Crystal, Case, Theory, Remark, Result
a-In–Ga–Zn–O with cation ratio In:Ga:Zn = 1:2:1, "O atom (bonded to 1 In and 2 Ga; 2.77 Å from the defect) at an O vacancy holding one H (charge -1; as H on metal; the missing O was bonded to 1 In and 2 Ga; nearest metals Ga at 1.9 Å, In at 2.5 Å, Ga at 2.7 Å, In at 3.0 Å and In at 3.6 Å)", HSE06 on r²SCAN geometries, "such values missed their lab check; a learned potential made the glass; metals trap two of the electrons, and in HSE06 such forms are almost never as stable as charge +1; includes a lasting rearrangement of the glass", nuclear quadrupole coupling constant C_Q of ¹⁷O 4.95 MHz
low-density amorphous InGaZnO4 (5.24 g/cm³), "O atom (bonded to 1 In, 1 Ga and 1 Zn; 3.12 Å from the defect) at an O vacancy holding one H (charge +1; as H on metal; the missing O was bonded to 2 Ga and 1 Zn; nearest metals Ga at 1.8 Å, Ga at 1.9 Å, Zn at 2.6 Å, Zn at 3.0 Å and Zn at 3.2 Å)", HSE06 on r²SCAN geometries, such values missed their lab check; a learned potential made the glass, nuclear quadrupole coupling constant C_Q of ¹⁷O 5.37 MHz
a-In–Ga–Zn–O with cation ratio In:Ga:Zn = 10:1:1, "O atom (bonded to 4 In; 2.92 Å from the defect) at interstitial H (charge -1; as a hydroxyl; nearest metals In at 2.6 Å, In at 2.7 Å, In at 2.7 Å, In at 2.8 Å and In at 2.9 Å)", DFT (r2SCAN), "such values missed their lab check; a learned potential made the glass; it may ionize in a larger cell; metals trap two of the electrons, and in HSE06 such forms are almost never as stable as charge +1", nuclear quadrupole coupling constant C_Q of ¹⁷O 1.24 MHz; asymmetry parameter of the nuclear quadrupole interaction 0.68
a-In–Ga–Zn–O with cation ratio In:Ga:Zn = 2:2:1, "O atom (bonded to 1 In and 2 Ga; 3.89 Å from the defect) at interstitial H (charge +1; as a hydroxyl; nearest metals Ga at 2.4 Å, In at 2.5 Å, Ga at 2.7 Å, Ga at 2.8 Å and In at 3.2 Å)", DFT (r2SCAN), such values missed their lab check; a learned potential made the glass, nuclear quadrupole coupling constant C_Q of ¹⁷O 4.52 MHz; asymmetry parameter of the nuclear quadrupole interaction 0.68